Q: What does DFT-r2SCAN give for Ra2PdO3(001) in Immm (13.5 Å slab)?
A: The E_surf is 0.43 J/m².

Q: What does DFT-PBEsol give for CsIF(110) in I4/mmm (6.2 Å slab)?
A: The E_surf is 0.06 J/m².

Q: What does DFT-r2SCAN give for the (010) surface of La2MnNiO6 in P21/c (5.4 Å film)?
A: The E_surf is 1.37 J/m².

Task: estimate the PET-OMat-S+D3(BJ) (machine-learned potential) result for CsRbPdSe2(100) in Imm2 (3.8 Å slab).
Answer: E_surf 0.60 J/m²